Computed values

Crystal & Space group & System & Theory & Activation energy of Cu's diffusion in the perfect crystal, in dynamics under a potential corrected by DFT [eV] \\
\hline
K$_{2}$CuRhCl$_{6}$ & R$\bar{3}$ & element: Cu, temperature: 600, vacancies: 0 & PET-MAD corrected by rev-vdW-DF2, by classical dynamics & 0.47 \\